Ir5NbTi2 (space group Pbam) / DFT-r2SCAN / ε2 at 3 eV excluding the intraband (Drude) term 32 / ε2 at 5 eV excluding the intraband (Drude) term 12
CsLiReCl6 (space group P312) / r2SCAN+rVV10 shifted to the HSE06 gap / direct absorption edge (α = 1 μm⁻¹) 3.22 eV / theoretical optical absorption onset relative to Eg 0.09 eV / direct absorption edge (α = 10 μm⁻¹) 4.63 eV / absorption coefficient at 589 nm from direct transitions 0.00 per μm / ideal solar cell efficiency for a 0.5 μm thick absorber with direct absorption only 1.6 %
PaPrBa2O6 (space group P21/c) / DFT-r2SCAN / Ba-site Vzz -8.91 ×10²¹ V/m² / quadrupole asymmetry parameter for barium 0.02 / magnitude of the Ba quadrupole coupling constant 50.9 MHz / frequency of the uppermost Ba NQR line 25.4 MHz / Pa-site Vzz 9.15 ×10²¹ V/m² / quadrupole asymmetry parameter for protactinium 0.80
Sn2Rh4LaCa (space group P-6m2) / DFT-r2SCAN / ε2 at 0.5 eV excluding the intraband (Drude) term 79 / ε2 at 0.75 eV excluding the intraband (Drude) term 43 / ε2 at 1 eV excluding the intraband (Drude) term 27 / ε2 at 1.25 eV excluding the intraband (Drude) term 27 / ε2 at 1.5 eV excluding the intraband (Drude) term 24 / ε2 at 2 eV excluding the intraband (Drude) term 15
NbTaB (space group Cmcm) / DFT-r2SCAN / NN B–B separation 1.89 angstrom / Nb–B nearest-neighbor distance 2.43 angstrom / Ta–B nearest-neighbor distance 2.57 angstrom
Tl2Zn(SeO4)2·6H2O (space group P21/c) / DFT-r2SCAN / electron DOS mass mde 1.2 m_e / conduction-band effective DOS at 300 K 3.4e+19 cm⁻³ / CB1–CB2 separation 0.02 eV / effective mass (holes) 4.5 m_e / density of states effective mass of holes 4.9 m_e / valence-band effective DOS at 300 K 2.7e+20 cm⁻³
Pu3SnC (space group Pm-3m) / DFT-r2SCAN / Pu–C nearest-neighbor distance 2.46 angstrom / Pu–Sn nearest-neighbor distance 3.47 angstrom
SrCI (space group C2/m) / DFT-HSE06 / theoretical energy gap 3.72 eV